{"compound": "α-aluminum(III) oxide", "system": "magnesium incorporated on the aluminum sublattice adjacent to nitrogen incorporated on the oxygen sublattice, charge +3, spin 1/2, about C1 symmetry, nucleus: Al with 5 O at 1.73 to 1.92 Å, 2.34 Å from the atom with the most spin", "method": "r2SCAN on HSE06 geometries", "remark": "the isotropic part lacks core polarization", "isotropic ²⁷Al hyperfine coupling a [MHz]": -1.45, "axial ²⁷Al hyperfine coupling b (A∥ = a + 2b) [MHz]": 1.16}
{"compound": "wurtzite AlN", "space_group": "P63mc", "system": "B on Al's site next to Hf on Al's site, charge 0, spin 1/2, about C1 symmetry, nucleus: Al with 4 N at 1.89 to 1.90 Å, 5.33 Å from the atom with the most spin", "method": "DD-PBE0 on HSE06 geometries", "remark": "the isotropic part lacks core polarization", "isotropic ²⁷Al hyperfine coupling a [MHz]": 38.7, "axial ²⁷Al hyperfine coupling b (A∥ = a + 2b) [MHz]": 1.72}